Simulation summary

LDA predicts that ZrNCl in R-3m has a harmonic mean of the directional hole effective masses of 0.893 m_e.